* isolated Ta⁰–Hg⁰ atom pair, head-on approach along the lowest potential curve found, at the stated c.m. energy: scalar-relativistic LDA (remark: not checked against measurements) turning-point distance for a collision energy of 300 eV 1.012 Å, turning-point distance for a collision energy of 1000 eV 0.774 Å, turning-point distance for a collision energy of 3000 eV 0.586 Å
* a-InGaO (In:Ga = 1:2), O atom (bonded to 1 In and 2 Ga; 3.69 Å from the defect) at interstitial H (charge +1; as a hydroxyl; nearest metals Ga at 2.3 Å, Ga at 2.4 Å, In at 2.8 Å, Ga at 3.0 Å and Ga at 3.0 Å): HSE06 on r2SCAN geometries (remark: such values missed their lab check; a learned potential made the glass) C_Q (e²qQ/h) of ¹⁷O 5.54 MHz